a film of zinc-blende ZnTe(110) on cubic InAs(110) was studied in r²SCAN+rVV10, where its work of interfacial separation equals 1.11 J/m², its closest atomic contact across the interface equals 2.42 Å and its interface dipole Δ equals 0.0911 eV.
Within r²SCAN+rVV10, a film of rhombohedral RbHoS$_2$(10$\bar{1}$4) on rhombohedral InGaZnO$_4$(11$\bar{2}$0) is found to have a work of interfacial separation of 1.52 J/m², a closest atomic contact across the interface of 2.21 Å and an interface dipole Δ of -1.47 eV.
a film of rock-salt MgO(100) on cubic Ge(111), coincidence cell 2 was studied in r²SCAN+rVV10, where its work of interfacial separation equals 0.659 J/m², its closest atomic contact across the interface equals 1.98 Å and its interface dipole Δ equals -1.83 eV.
Within r²SCAN+rVV10, a film of hcp Lu(0001) on hexagonal AlN(0001)A (remark: this method failed a lab check: work of separation) is found to have a work of interfacial separation of 3.67 J/m².
Within r²SCAN+rVV10, a film of cubic CdSe(110) on cubic BaSnO$_3$(100) is found to have a work of interfacial separation of 0.945 J/m², a closest atomic contact across the interface of 2.29 Å and an interface dipole Δ of 1.24 eV.
Within r²SCAN+rVV10, a film of hexagonal ZnS(10$\bar{1}$0) [4H polytype] on orthorhombic Bi$_2$O$_2$S(110) is found to have a work of interfacial separation of 0.662 J/m², a closest atomic contact across the interface of 2.29 Å and an interface dipole Δ of 1.30 eV.
a film of orthorhombic MgSiN$_2$(120) on orthorhombic AlGaN$_2$(010) [wurtzite (10-10)], coincidence cell 4 was studied in r²SCAN+rVV10, where its work of interfacial separation equals 4.22 J/m², its closest atomic contact across the interface equals 1.78 Å and its interface dipole Δ equals -0.622 eV.
Within r²SCAN+rVV10, Fm-3m TiN(100) on Pm-3m LaPd3(100) is found to have a work of interfacial separation of 2.67 J/m², a closest atomic contact across the interface of 2.18 Å and a ΔΦ (TiN relative to LaPd$_3$) of -2.09 eV.
Within r²SCAN+rVV10, a film of cubic ZnSe(100) on chalcopyrite CuBS$_2$(110) is found to have a work of interfacial separation of 0.320 J/m², a closest atomic contact across the interface of 2.38 Å and an interface dipole Δ of 0.591 eV.
R-3m Bi(01-12) on Fm-3m CdO(100) was studied in r²SCAN+rVV10 (remark: this method failed a lab check: work of separation), where its work of interfacial separation equals 0.739 J/m².
Pmmn RuB2(001) on P42/mnm MgSb2O6(001) was studied in r²SCAN+rVV10 (remark: this method failed a lab check: work of separation), where its work of interfacial separation equals 3.12 J/m².
Within r²SCAN+rVV10, a film of rhombohedral Al$_2$O$_3$(0001) on rhombohedral NiCl$_2$(0001) is found to have a work of interfacial separation of 0.381 J/m², a closest atomic contact across the interface of 2.67 Å and an interface dipole Δ of 0.406 eV.
Within r²SCAN+rVV10, F-43m ZnS(110) on P-3m1 Ge2Sb2Te5(0001) is found to have a work of interfacial separation of 0.268 J/m², a closest atomic contact across the interface of 3.43 Å and an interface dipole Δ of 0.269 eV.
Within r²SCAN+rVV10, a film of fcc Cu(110) on cubic BaZrO$_3$(100), coincidence cell 3 (remark: this method failed a lab check: work of separation) is found to have a work of interfacial separation of 1.30 J/m².
a film of orthorhombic GdAlO$_3$(100) on cubic BaSnO$_3$(110) was studied in r²SCAN+rVV10, where its work of interfacial separation equals 2.02 J/m², its closest atomic contact across the interface equals 1.84 Å and its interface dipole Δ equals 0.578 eV.
a film of orthorhombic YGe$_3$(021) on cubic BeS(110) was studied in r²SCAN+rVV10 (remark: this method failed a lab check: work of separation), where its work of interfacial separation equals 0.346 J/m².
Pna21 ZnSiN2(010) on F-43m BN(110), fit 2 was studied in r²SCAN+rVV10, where its work of interfacial separation equals 0.996 J/m², its closest atomic contact across the interface equals 1.49 Å and its interface dipole Δ equals -0.222 eV.
Within r²SCAN+rVV10, Pm-3m SrMg(100) on Fm-3m NaBr(100) (remark: this method failed a lab check: work of separation) is found to have a work of interfacial separation of 0.458 J/m².
Within r²SCAN+rVV10, Im-3m W(110) on P41212 TeO2(101) (remark: this method failed a lab check: work of separation) is found to have a work of interfacial separation of 3.32 J/m².
Within r²SCAN+rVV10, a film of rock-salt NaI(110) on enargite-type Cu$_3$PSe$_4$(010), coincidence cell 2 is found to have a work of interfacial separation of 0.388 J/m², a closest atomic contact across the interface of 2.71 Å and an interface dipole Δ of -0.643 eV.
a film of fcc Rh(110) on orthorhombic Zr$_2$Se(100) was studied in r²SCAN+rVV10, where its work of interfacial separation equals 3.62 J/m², its closest atomic contact across the interface equals 2.30 Å and its ΔΦ (Rh relative to Zr$_2$Se) equals 0.780 eV.
Within r²SCAN+rVV10, a film of orthorhombic NaAlF$_4$(010) on orthorhombic Y$_3$TaO$_7$(100) is found to have a work of interfacial separation of 0.883 J/m², a closest atomic contact across the interface of 2.21 Å and an interface dipole Δ of -0.0551 eV.
a film of cubic HoTe(100) on cubic BaSnO$_3$(100) was studied in r²SCAN+rVV10 (remark: this method failed a lab check: work of separation), where its work of interfacial separation equals 3.79 J/m².
a film of zinc-blende ZnTe(110) on cubic PbS(100), coincidence cell 2 was studied in r²SCAN+rVV10, where its work of interfacial separation equals 0.392 J/m², its closest atomic contact across the interface equals 2.39 Å and its interface dipole Δ equals 1.09 eV.